First-principles data

hexagonal YCuAl (P-62m) by GGA-PBE -> G-modulus 41 GPa, Young's modulus E 106 GPa
triclinic Ba5(O2)4(OH)2 (P1) by r²SCAN -> G-modulus 31.9 GPa, Young's modulus E 82.2 GPa
hexagonal YIrGa (P-62m) by r²SCAN -> G-modulus 40 GPa, Young's modulus E 108 GPa
rhombohedral Pb2GeSiO6 (R-3) by r2SCAN+rVV10 -> G-modulus 35 GPa, Young's modulus E 85 GPa
RbNaPb2S3 (Cc) by r2SCAN+rVV10 -> G-modulus 7.6 GPa, Young's modulus E 19.5 GPa
RbLi5As2 (R-3m) by r²SCAN -> G-modulus 21.8 GPa, Young's modulus E 52 GPa
orthorhombic Zr2ZnGa7 (Pmmm) by GGA-PBE -> G-modulus 27 GPa, Young's modulus E 74 GPa
cubic HoPt3 (Pm-3m) by GGA-PBE -> G-modulus 74.7 GPa, Young's modulus E 196 GPa
rhombohedral zirconium sulfocarbide (R-3m) by r²SCAN -> G-modulus 120 GPa, Young's modulus E 292 GPa
orthorhombic V3BC (Cmcm) by r²SCAN -> G-modulus 168 GPa, Young's modulus E 418 GPa
ullmannite-type IrSbS by r²SCAN -> G-modulus 97 GPa, Young's modulus E 240 GPa
thallium cadmium trifluoride fluoroperovskite (Pm-3m) by r²SCAN -> G-modulus 23 GPa, Young's modulus E 62 GPa; vs observed: shear modulus 22.8 GPa
monoclinic MoNi (P2_1/m) by r²SCAN -> G-modulus 89 GPa, Young's modulus E 240 GPa
tetragonal Mg4VO5 (I4/m) by r²SCAN -> G-modulus 128 GPa, Young's modulus E 308 GPa
monoclinic LaVO3(TeO3) (P2_1), spin polarisation off by r2SCAN+rVV10 -> G-modulus 23.5 GPa, Young's modulus E 62.7 GPa
tetragonal Sr3Si2O7 (I4/mmm) by r²SCAN -> G-modulus 103.7 GPa, Young's modulus E 258 GPa